Calculations on Ga3BN4 in P-43m, No. 215 with LDA yield a formation energy of -0.72 eV per atom.